Q: What does RPBE give for F_i at the fcc Cu asymmetric Σ75 (3 -4 0)/(2 -11 10) GB (52.2° misorientation) (site ranked 45 of 62 from the most stable by a learned potential, 1.04 solute atoms per nm²) (remark: not checked against measurements; the solute changed the boundary's structure)?
A: The segregation energy from its most stable site in bulk Cu (negative if bound) is -0.31 eV.